Calculated properties

tetragonal LaLu3Ag4O4 (I4mm) was studied in MACE-MPA-0 (machine-learned potential) (remark: doubtful: the cell and its end members may not have kept one structure), where its mixing energy relative to LaAgO and LuAgO in the P4/nmm structure equals 14.84 meV/atom.